DFT results

1. AgCu2O4 (Imma): PBEsol+DMFT maximum dynamically screened moment of a d shell in the paramagnetic state 0.284 Bohr magnetons, largest instantaneous d-electron local moment 0.848 Bohr magnetons, quasiparticle mass enhancement factor m*/mb 1.784
2. Fe4IrRhSi2 (P-4m2, no. 115): PBEsol+DMFT maximum dynamically screened moment of a d shell in the paramagnetic state 2.558 Bohr magnetons, largest instantaneous d-electron local moment 2.761 Bohr magnetons
3. Ru2Co3Pd2 (C2/m, no. 12), at the lattice parameters of Fe2Co3Pd2: PBEsol+DMFT maximum dynamically screened moment of a d shell in the paramagnetic state 0.950 Bohr magnetons, largest instantaneous d-electron local moment 1.677 Bohr magnetons, quasiparticle mass enhancement factor m*/mb 1.921
4. Ti6AgSe8 (R-3): PBEsol+DMFT maximum dynamically screened moment of a d shell in the paramagnetic state 0.372 Bohr magnetons, largest instantaneous d-electron local moment 1.594 Bohr magnetons, quasiparticle mass enhancement factor m*/mb 1.366